Computed values

Formula, Space group, Case, Functional, Remark, Isotropic part of the ⁵¹V A tensor [MHz], ⁵¹V anisotropic hyperfine coupling constant b (A∥ = A_iso + 2b) [MHz]
4H-SiC, No. 186, "Cl on the C site adjacent to vanadium on the Si site, 4H polytype, charge +3, spin 1/2, on the quasi-cubic site of C and the quasi-cubic site of Si, about Cs symmetry, nucleus: V with 4 C at 1.88 to 2.22 Å, 1 Cl at 2.47 Å and 3 Si at 2.57 to 2.62 Å, part of the defect and with the most spin", r2SCAN on HSE06 geometries, "transition-metal guests' couplings missed their lab check; the orbital term is left out, and may be large", -61.1, -78.2